Calculated properties

When LaNaO$_{4}$Ti (P4/nmm, #129) is calculated with r²SCAN+rVV10, the calculated electronic band gap is 3.0 eV.
When O$_{5}$SbV (C2/c, #15) is calculated with HSE06, the calculated electronic band gap is 3.5 eV.
We ran r²SCAN+rVV10 on KCuZrTe3 (Cmcm) and found that its calculated electronic band gap is 0.0 eV.
When monoclinic CrUO$_5$(SO$_4$) (P2$_1$/c, monoclinic) is calculated with r²SCAN+rVV10, the calculated electronic band gap is 2.5 eV.
When luzonite-type AlAs$_{4}$Ga$_{3}$ is calculated with HSE06, the calculated electronic band gap is 1.7 eV. Measurements on Ga0.75Al0.25As (alloy, F-43m) find a band gap of 1.81 eV (film, 300 K, direct, reflectivity).
We ran r2SCAN on F$_{6}$Na$_{2}$Zr (Pmn2$_{1}$, #31) and found that its calculated electronic band gap is 7.1 eV.
When AcOsSi (P4/nmm, #129) is calculated with r2SCAN, the calculated electronic band gap is 0.0 eV.
When Ba2Pd2Sn (C2/c) is calculated with r2SCAN, the calculated electronic band gap is 0.0 eV.
We ran HSE06 on KNaO (P4/nmm) and found that its calculated electronic band gap is 4.0 eV.
We ran HSE06 on zinc-blende BePo and found that its calculated electronic band gap is 2.2 eV.
We ran HSE06+D3 on AgAsOTh (P4/nmm, #129) and found that its calculated electronic band gap is 0.2 eV.
When Ca$_{2}$O$_{6}$Sr (C2/c, #15) is calculated with HSE06, the calculated electronic band gap is 5.1 eV.